Formula	Symmetry	System	Theory	Remark	Result
gaseous CrOBr2	-	name: dibromooxochromium	ωB97M-V//ωB97X-D3(BJ)	spin-contaminated	Br 4p character of the orbital vacated on vertical ionization 80 %; Cr 3d character of the orbital vacated on vertical ionization 19 %; root-mean-square orbital radius r_rms of the electron removed by vertical ionization 2.1 Å
gas-phase dissociative ionization e⁻ + ZnMe(OEt) → Zn(OEt) + CH3⁺ + 2 e⁻	-	-	PBE0-D3(BJ)//ωB97X-D3(BJ)	not checked against measurements	thermodynamic threshold (T = 0 K) 13.11 eV
acac/Ru(0001)	-	1.59 nm² cell, acac: acetylacetonate	rev-vdW-DF2	not checked against measurements	ΔEf per adsorbate at θ = 4.4 nm⁻² (ref. CH4(g), H2O(g), H2(g)) 4.59 eV
monoclinic HfO2	P21/c	oxygen interstitial neighboring interstitial hydrogen, charge 0, spin 1/2, about C1 symmetry, nucleus: H with 1 O at 0.97 Å and 1 Hf at 2.52 Å, part of the defect, 2.28 Å from the atom with the most spin	DD-PBE0 on HSE06 geometries	this charge is never the stable one	¹H Fermi contact coupling -18.0 MHz; ¹H dipolar hyperfine coupling T (A∥ = a_iso + 2T) 13.9 MHz; net unpaired spin inside the atomic Voronoi polyhedron 0.002 electrons
asymmetrical tilt boundary (-1 5 -4)/(-1 2 -1) in face-centered cubic copper, tilt axis [111], misorientation 19.1°	-	-	GGA-PBEsol	not checked against measurements; a lower structure may exist; sensitive to the k-points; may depend on the cell's size	specific grain boundary energy 0.94 J m⁻²
single Co adatom on Co(0001) with 25% of the surface-layer atoms replaced by Ni	-	-	r2SCAN+rVV10	this method missed its lab check on metal adatoms; the added element's arrangement is assumed	adsorption energy relative to the free atom (negative = bound) -3.798 eV
amorphous Al2O3 on amorphous InGaZnO4	-	In atom (bonded to 4 O at 2.07 to 2.25 Å; 2.3 Å from the defect's centre; 5.9 Å into the amorphous InGaZnO4 from the interface) at an O vacancy (charge +2; 6.4 Å into the amorphous InGaZnO4 from the interface) in a stack	HSE06 ΔSCF	atoms' shifts narrowly missed their lab check; one small model of the interface; includes a wider rearrangement of the stack; atoms move off their sites; the defect has rebonded away from its first site	In 3d XPS peak shift toward higher binding energy from the average position inside the amorphous InGaZnO4 before the defect is introduced 0.92 eV
unpassivated germanium (100) in the p(2×2) tilted-dimer structure	-	Cl atom (in Cl3Hf; bonded to Hf; Cl-Hf 2.30 Å) of the adsorbed product of the step HfCl4 → HfCl3* + Cl*, coverage 0.78 × 10¹⁴ cm⁻²	r2SCAN on r2SCAN+rVV10 geometries	the product may have lower forms	ground-state QTAIM charge of Cl -0.59 e
quartz (SiO2)	P3221	interstitial hydrogen neighboring interstitial fluorine, spin state with total moment 1 μB for defect charge +1 and 0 μB for defect charge 0, metastable form of the defect at charge 0	DD-r2SCAN	such values missed their lab check	PL FWHM (0 K, electron capture, initial charge +1) 0.89 eV
rutile TiO2	P42/mnm	interstitial tungsten, growth conditions chosen to minimise the dopant's formation energy, W chemical potential 0 eV referenced to the element	r2SCAN with HSE06 band edges	a lower state may be missing; the guest may have taken a host atom's site; not checked against measurements	defect formation energy at the valence band maximum (q = +4) -9.38 eV
aqueous cleavage of the Zr-O bond of Zr(OH)3-OSi(OH)3 (a cluster model of a silicate of Zr) by acid hydrolysis with H3O⁺	-	hydrolytic pathway, 1 M etchant, 3 added explicit waters	r2SCAN-D4/SMD//B3LYP-D4	this method missed its lab check; the metal has fewer neighbors than in many solids, so may react far more easily than its film; the metal may hold too few waters; ωB97M-V's barriers on metals are below measured ones; forms with a further bridge, which can be much lower, were left out	ΔG‡(25 °C, largest rise from reactants or any earlier minimum) 57.0 kJ/mol; log₁₀(k_TST/s⁻¹) per bond (25 °C, [etchant] = 1 M) 2.8
Σ65 (740)[001] symmetric tilt grain boundary in fcc Ir	-	-	r²SCAN	not checked against measurements	separation energy 4.70 J m⁻²
amorphous In-Ga-Zn oxide (In:Ga:Zn = 3:1:2)	-	Zn atom (bonded to 5 O at 2.00 to 2.19 Å), defect-free, quenched sample 4	r2SCAN with semicore states	such values missed their lab check; a learned potential made the glass	zinc-67 quadrupolar coupling C_Q 13.6 MHz
amorphous InGaZnO4 quenched at 3 K/ps	-	In atom (bonded to 5 O; 3.67 Å from the defect) at interstitial H (charge +1; as a hydroxyl; nearest metals Zn at 2.4 Å, Zn at 2.5 Å, In at 2.6 Å, In at 2.8 Å and Ga at 3.3 Å)	r²SCAN	not checked against measurements; a learned potential made the glass; without the cell's charged background, about 0.2 eV higher per unit of positive charge; with the core hole its sign may differ	initial-state In 1s core-level shift (CLS) from the mean In binding energy in the defect-free film 0.29 eV; initial-state chemical shift of the In 1s XPS binding energy from the same atom's defect-free value 0.10 eV
CH3CH2CH3_ads on rhodium (111)	-	-	detailed balance with unit sticking on optB88-vdW//rev-vdW-DF2	the same calculation in rev-vdW-DF2 missed its lab check on binding energies	log10 k_des(200 °C) in s⁻¹ 10.1; log10 k_des(300 °C) in s⁻¹ 10.9; log10 k_des(400 °C) in s⁻¹ 11.5
the gas-phase dissociation Ni(CO)2(SMe2) → Ni(CO)(SMe2) + CO	-	-	PBE0-D3(BJ)//ωB97X-D3(BJ)	not checked against measurements	D_0 1.53 eV